Computed values

## ScBiO2Se in Cmcm, #63
MACE-MPA-0 (machine-learned potential) results
remark: doubtful: the cell and its end members may not have kept one structure
energy of mixing from Bi2O2Se and Sc2O2Se in the I4/mmm structure: 35.81 meV/atom